DFT results

Formula  Symmetry  System  Method  Remark  Result
Na₂AgTlCl₆  R3  Pb substituting for Tl (PbTl), 1 out of 4  r²SCAN+rVV10  doubtful  net spin moment of the cell 0.000 μB; largest spin moment on one atom 0.000 μB
MgAgCl3  R-3  neutral Ag vacancy, 40-atom cell  r²SCAN+D4  -  net spin moment of the cell 1 μB; largest spin moment on one atom 0.202 μB
InSiS₃  P-31m  Al substituting for Si (AlSi), 1 out of 6  TM  -  net spin moment of the cell 0.999 μB; largest spin moment on one atom 0.135 μB
K₆CdTe₄  P6₃mc  neutral Cd-site vacancy (VCd), 44-site supercell  PBEsol  -  net spin moment of the cell 2 μB; largest spin moment on one atom 0.211 μB
rock-salt NbC  Fm-3m  Mn substituting for Nb, 1 in 16  HSE06  doubtful  net spin moment of the cell 2.973 μB
CaGa₂As₂O₇  R32  neutral As-site vacancy (VAs), 36-site supercell  BEEF-vdW  -  net spin moment of the cell 1 μB; largest spin moment on one atom 0.536 μB
calcite-type manganese carbonate  -  neutral Mn-site vacancy (VMn), 40-site supercell  WC  -  net spin moment of the cell 3 μB; largest spin moment on one atom 4.570 μB
Rh7Co  Fm-3m  neutral Co-on-Rh antisite (next to 2 Co and 10 Rh), 32-atom cell  HSE06  not the ground state; doubtful  net spin moment of the cell 13.72 μB
Ca₄IrO₆  R-3c  Si substituting for O (SiO), 1 out of 24  PBEsol  -  net spin moment of the cell 1.998 μB; largest spin moment on one atom 0.368 μB
Mg₂InVO₆  R3  neutral vanadium-on-In antisite defect, 40-site supercell  LDA  -  net spin moment of the cell 2 μB; largest spin moment on one atom 0.417 μB
Cd₉Al₂Zn₁₃O₂₄  P31m  middle dopant pair  PBEsol  doubtful: the moment doesn't fit the electron count, so bands are partly filled on this k-mesh  net spin moment of the cell 0.848 μB; largest spin moment on one atom 0.021 μB
AuInCr₄S₈  F-43m  neutral Au-on-Cr antisite defect (AuCr), 28-site supercell  CAM-B3LYP  doubtful: the moment doesn't fit the electron count, so bands are partly filled on this k-mesh  net spin moment of the cell 19.5 μB; largest spin moment on one atom 3.032 μB